wurtzite aluminum nitride (space group P6₃mc), Ta_Al, charge +1, 1 unpaired electron, no free-carrier scattering, 1e20 defects/cm³
functional: HSE06 (partly with r²SCAN force constants) + T-matrix and Boltzmann transport
remark: the same calculation in r2SCAN missed its lab check on dopants that give free carriers; the defect's scattering is probably a little low; leaves out scattering by the defect's spin or reorientation; from a small supercell, whose images affect the defect strongly; the force constants are rough
defect contribution to the mean phonon scattering rate at 2 THz: 39 ns⁻¹
defect contribution to the mean phonon scattering rate at 3 THz: 270 ns⁻¹
defect contribution to the mean phonon scattering rate at 4 THz: 190 ns⁻¹
defect contribution to the mean phonon scattering rate at 6 THz: 85 ns⁻¹
defect contribution to the mean phonon scattering rate at 8 THz: 97 ns⁻¹
defect contribution to the mean phonon scattering rate at 12 THz: 100 ns⁻¹